Calculated properties

crystal	space group	case	functional	remark	result
initially bare Cu(111), after adsorbing 4.6 Br per nm²	-	0.66 nm² cell	r2SCAN+rVV10	from a provisional projection	mean ICOHP of the intact back bonds to Cu before the modification (surface Cu bonded to 1 Br of the added atoms) -0.86 eV; mean ICOHP of the intact back bonds to Cu after the modification (surface Cu bonded to 1 Br of the added atoms) -0.82 eV
monoclinic HfO2	P21/c	Mn on Hf's site, charge -1, spin 2, about C1 symmetry, nucleus: Mn with 6 O at 1.88 to 2.26 Å, part of the defect and with the most spin	DFT-HSE06	not checked against measurements	quadrupole coupling eQVzz/h of ⁵⁵Mn -57.2 MHz; field-gradient asymmetry η 0.18
isolated Y⁰–La⁰ atom pair	-	lowest-energy state found, classical scattering from the repulsive branch, as a function of c.m. collision energy	scalar-relativistic r2SCAN	not checked against measurements	momentum-transfer cross section (at 100 eV) 5.66 Å²; momentum-transfer cross section (at 300 eV) 3.55 Å²; momentum-transfer cross section (at 1000 eV) 1.91 Å²; momentum-transfer cross section (at 3000 eV) 1.02 Å²
the aqueous cleavage of the Si-O bond of Si(OH)3-OSi(OH)3 (a cluster model of SiO2) by HF with acetic acid	-	3 further explicit waters, etchant at 1 mol/L, its parts already together, associative path	LC-ωPBE-D3(BJ)/SMD//B3LYP-D4	this method missed its lab check	Gibbs energy of the reactant complex relative to the separated reactants (25 °C) 7.1 kJ/mol; Gibbs energy of the first transition state relative to the separated reactants (Si-F forms, 25 °C) 52.5 kJ/mol; Gibbs energy of the first intermediate relative to the separated reactants (adduct, 25 °C) 27.7 kJ/mol; Gibbs energy of the second transition state relative to the separated reactants (H transfer, 25 °C) 36.6 kJ/mol; Gibbs energy of the second intermediate relative to the separated reactants (adduct, 25 °C) 30.9 kJ/mol; Gibbs energy of the third transition state relative to the separated reactants (Si-O breaks, 25 °C) 45.1 kJ/mol
amorphous In-Ga-Zn oxide (In:Ga:Zn = 2:2:1)	-	O atom (bonded to 2 In and 1 Ga at 1.90 to 2.14 Å), defect-free, quenched sample 8	r2SCAN with semicore states	such values missed their lab check; a learned potential made the glass	quadrupole coupling C_Q of ¹⁷O 6.17 MHz
the gas-phase dissociation Si(NMe2)3(OMe) → Si(NMe2)2(OMe) + NMe2	-	-	r2SCAN-D4//ωB97X-D3(BJ)	not checked against measurements	bond dissociation energy at 0 K 3.88 eV
4H-SiC	P63mc	interstitial Si, 4H polytype, charge +3, spin 1/2, about C3v symmetry, nucleus: C with 4 Si at 1.88 to 1.90 Å, 4.47 Å from the atom with the most spin	DFT-HSE06	this charge is never the stable one	isotropic ¹³C hyperfine coupling a 5.86 MHz; axial ¹³C hyperfine coupling b (A∥ = a + 2b) 0.33 MHz; net spin on the atom (in its Voronoi cell) 0.002 electrons; net s spin on the atom (in its PAW sphere) 0.001 electrons
gas-phase reaction H2O + SiH(OSiH3)3 → H2 + Si(OH)(OSiH3)3	-	second reactant: a molecular model of a hydride; surface modeled: silica	ωB97M-V//ωB97X-D3(BJ)	not checked against measurements	reaction enthalpy at 298 K -106.8 kJ/mol; Gibbs energy of reaction at 100 °C and 1 bar -101.9 kJ/mol; Gibbs energy of reaction at 200 °C and 1 bar -100.6 kJ/mol; Gibbs energy of reaction at 300 °C and 1 bar -99.5 kJ/mol; Gibbs energy of reaction at 400 °C and 1 bar -98.7 kJ/mol
gaseous CrBr3	-	name: chromium tribromide	CCSD(T)//ωB97X-D3(BJ)	not checked against measurements	vertical ionization energy 9.90 eV; vertical electron affinity 3.29 eV; adiabatic electron affinity 3.87 eV; anion vertical detachment energy 4.41 eV
amorphous In-Ga-Zn oxide (In:Ga:Zn = 4:1:1)	-	O atom (bonded to 4 In; 2.76 Å from the defect) at an O vacancy holding two H (charge 0; as two H on metals; the missing O was bonded to 4 In; nearest metals In at 2.2 Å, In at 2.2 Å, In at 2.2 Å, In at 2.3 Å and In at 3.7 Å)	HSE06 on r2SCAN geometries	such values missed their lab check; a learned potential made the glass; includes a lasting rearrangement of the glass	quadrupole coupling C_Q of ¹⁷O -2.91 MHz
methylated amorphous SiO2 (a model of SiOCH), with 2.8 Si-CH3 and 1.4 OH per nm²	-	reaction O-H* + Ru(tmm)(CO)3 → O-Ru(CO)3(tmm·H)* (Ru(tmm)(CO)3 = tricarbonyl(trimethylenemethane)ruthenium) at a full inhibitor layer of butylphosphonic acid (bound by BuPO3H2 + OH* → PC4H10O3* + H2O; 0.7 per nm²), 1.45 nm² cell	HSE06-D3(BJ)//r2SCAN+rVV10	not checked against measurements; one patch of a glass that a learned potential made; the slab may have a lower form	transition-state energy (relative to the separated reactants) 0.93 eV; activation barrier (from the adsorbed state) 1.60 eV; shift of the transition-state energy by the inhibitor (inhibited less uninhibited surface, each at its best site) 0.49 eV; reaction energy (from the separated reactants to the adsorbed products) -0.09 eV
RuF adsorbed on Ru(0001) with an O precoverage of 3.9 nm⁻²	-	slab cell with a surface area of 1.02 nm²	optB88-vdW//rev-vdW-DF2	the same calculation in rev-vdW-DF2 missed its lab check on clean surfaces	formation energy (against Ru(s), HF(g) and H2(g)) 0.83 eV; change in adsorption energy from the clean surface (positive if weaker) 0.71 eV